[PBEsol] trigonal ScInN2 in P3m1, -1% isotropic strain within the (0001) plane: min. optical phonon freq. at Γ (imag. as negative) = 116.2 cm^-1, average electronic part of the relative permittivity = 6.871